{"compound": "VSn2", "system": "(0001)-cut slab, about 7 Å thick, with Ge for the outermost Sn", "method": "PBEsol+DMFT", "largest lasting magnetic moment of any d shell in the paramagnetic regime [μB]": 2.897, "largest instantaneous d-shell moment m_inst [μB]": 3.224}
{"compound": "MgTiNi4", "space_group": "F-43m", "system": "Au substituting for Ni, 1 in 16", "method": "BEEF-vdW", "substitution energy [eV]": 0.62}
{"compound": "CaPb2Te3", "space_group": "P-3m1", "system": "(11-20) facet, 11.3 Å film", "method": "SOGGA", "surface formation energy [J/m²]": 0.53}
{"compound": "Ca2RhF8", "space_group": "C2/m", "system": "(001) facet, 4.2 Å film", "method": "r2SCAN+D3(BJ)", "net magnetization [μB per atom]": 0.09}